formula  case  method  result
gaseous Sn(OtBu)2  name: bis(tert-butoxo)tin  ωB97X-D3(BJ)  shortest distance from the central tin atom to a ligand oxygen atom 1.957 Å; maximum centre-to-ligand Sn–O distance 1.984 Å; θ_O-Sn-O 97 degrees
gaseous SnO(OH)2⁺  doublet, cation of: dihydroxooxotin  ωB97X-D3(BJ)  shortest distance from the central tin atom to a ligand oxygen atom 1.886 Å; maximum centre-to-ligand Sn–O distance 1.932 Å; smallest ∠(O–Sn–O) 117 degrees; largest oxygen–tin–oxygen bond angle 123 degrees